Computed values

At the DFT (r2SCAN) level, Pt3Au2 [R-3m, rhombohedral] shows a spin polarisation of the current, negative for the minority spin of 0.00 %, a lowest plasma frequency of any direction of 5.84 eV, a highest plasma frequency of any direction of 7.19 eV, a resistivity times mean free path of 6.6 10⁻¹⁶ Ω m², a resistivity times mean free path, along the best axis of 5.7 10⁻¹⁶ Ω m² and a resistivity times mean free path, along the worst axis of 10.1 10⁻¹⁶ Ω m².
According to r2SCAN+D4, Bi3AsTe6 [R3m, rhombohedral] has a density of 7.26 g/cm³ and an energy above competing phases of 22 meV/atom.
At the hybrid DFT (HSE06) level, PtTeO4 [C2/c, monoclinic] shows a lattice thermal conductivity in its best direction at 300 K by the Boltzmann equation in HSE06 of 11.17 W/(m K).
At the DFT (r2SCAN) level, the (111) surface of RuCu2Al7 [P4/mnc] shows a surface energy of 1.5 J/m².
At the DFT (r2SCAN) level, the (110) facet of Bi3In5O12 [Ia-3d, cubic] (remark: perhaps lowered by a distortion) shows a surface energy of 0.9 J/m².
At the DFT-PBEsol level, Sc7In3 [Immm, orthorhombic] shows a density of 4.88 g/cm³, an energy above competing phases of 20 meV/atom and a states at Fermi level of 1.28 per eV per atom.
At the DFT-PBEsol level, ScTi2N2 [Immm] shows a resistivity at 300 K of a square wire 8 nm wide of 31.7 μΩ cm.
At the DFT (r2SCAN) level, ReNi2 [Immm, orthorhombic] shows a magnetic moment of 0.0 μB per atom.